Computed values

WTa2 (Fmmm), (010) surface, 6.9 Å film by DFT-PBEsol => average DOS within approximately ±0.2 eV of the Fermi level 1.060 states/eV per atom